Computed values

Crystal & Symmetry & System & Theory & Calculated energy band gap [eV] \\
\hline
In$_2$Sn$_7$ (10$\bar{1}$0) surface & P$\bar{3}$1m, trigonal & thickness t = 9.8 Å & HSE12s+SOC & 0.00 \\